Simulation summary

Q: What does r²SCAN+rVV10 give for R-3m MgAl$_{2}$Se$_{4}$(0001) covered by I4/mcm TlSe(110)?
A: The interfacial work of separation is 0.20 J m-2, the minimum interfacial distance is 3.72 Å and the interface dipole Δ is 0.05 eV.

Q: What does r²SCAN+rVV10 give for P63/mmc MoSe2(0001) on F-43m CdS(110)?
A: The interfacial work of separation is 0.27 J m-2, the minimum interfacial distance is 3.39 Å and the interface dipole Δ is -0.23 eV.

Task: estimate the r²SCAN with HSE06 band edges result for ScNi2Ga on AlSb(110) (remark: this method failed its lab check).
Answer: electron barrier height 0.54 eV and hole barrier height 1.03 eV

Q: What does HSE06+SOC give for an AlP/Al$_{x}$Ga$_{1-x}$P (x = 0.5) heterostructure, coherently strained to (001)-oriented GaP?
A: The conduction-band offset (second layer minus the first layer) is 0.312 eV, the valence-band offset (first layer minus the second layer) is -0.304 eV, the theoretical band gap of the first layer is 2.204 eV and the theoretical band gap of the second layer is 2.213 eV.

Q: What does r²SCAN give for Ga_Ge at the NiGe(101)/Ge(111) interface (1.79 x 10^14 cm^-2) (remark: the Fermi level reaches a band edge; an idealized interface; this method failed its lab check)?
A: The electron barrier change due to interface doping, Φ$_{Bn}$(doped) − Φ$_{Bn}$(clean) is 0.10 eV.

Q: What does r²SCAN with HSE06 band edges give for the interface between Mo$_{3}$Si and Si(110), with Bi segregation (remark: this method failed its lab check)?
A: The electron barrier height is 0.46 eV and the hole barrier height is 0.66 eV.

As measured, the interface of Ge with ZnSe has a conduction band offset of 0.51 eV (in size, average value, amorphous and crystalline Ge, photoemission).
Q: What does r²SCAN+rVV10 with HSE06 band edges give for the Fd-3m Ge(110)/F-43m ZnSe(110) interface (remark: this method missed its lab check)?
A: The conduction-band offset (film minus the substrate) is -0.12 eV.

Task: estimate the r²SCAN result for a-Sc$_{0.6}$Si$_{0.4}$O$_{1.7}$ deposited on 4H-SiC (remark: a learned potential made the glass).
Answer: insulator density 2.991 g/cm^3 and insulator ε$_{∞}$ 3.143

Q: What does r²SCAN with HSE06 band edges give for YIn3 on 3C-SiC(001) (remark: this method failed its lab check)?
A: The electron barrier height is 0.43 eV and the hole barrier height is 1.79 eV.

Q: What does r²SCAN with HSE06 band edges give for the interface between Y$_{3}$Ge$_{5}$ and InP(100) (remark: this method failed a lab check: a barrier's change between two contacts on one III–V crystal; this method failed a lab check: a barrier's change between two nitrides or other such compounds on Si or Ge)?
A: The electron barrier height is 0.52 eV and the hole barrier height is 0.82 eV.

Q: What does r²SCAN+rVV10 give for the F-43m ZnTe(110)/P-4m2 CdZnTe$_{2}$(100) [zincblende (110)] interface, lattice match 2 (remark: not checked against measurements)?
A: The valence-band offset (film minus the substrate) is -0.02 eV and the conduction-band offset (film minus the substrate) is 0.44 eV.

Q: What does r²SCAN+rVV10 give for I4/mmm Pt2Si(100) on Fm-3m Mg2Si(111) (remark: this method failed a lab check: work of separation)?
A: The interfacial work of separation is 2.18 J m-2.

Q: What does HSE06+SOC give for Si0.09375Ge0.90625/MgS on Ge(110)?
A: The valence-band offset (first layer minus the second layer) is 3.308 eV, the theoretical band gap of the first layer is 0.749 eV and the theoretical band gap of the second layer is 4.534 eV.

Q: What does a dielectric-dependent hybrid+SOC give for an AgSbO$_{3}$/LaAl$_{x}$Sc$_{1-x}$O$_{3}$ (x = 0.75) heterostructure, coherently strained to (001)-oriented LaAl$_{0.75}$Sc$_{0.25}$O$_{3}$ (remark: this method failed a lab check: barrier for electrons)?
A: The conduction-band offset (second layer minus the first layer) is 4.130 eV.

Task: estimate the r²SCAN with HSE06 band edges result for the interface between Ti$_{3}$Pt and InGaAs$_{2}$(001) (remark: this method failed its lab check).
Answer: electron barrier height -0.13 eV and hole barrier height 0.64 eV

Task: estimate the r²SCAN+rVV10 result for Fm-3m CrN(100) covered by Fm-3m Au(100) (remark: this method failed a lab check: work of separation).
Answer: interfacial work of separation 1.74 J m-2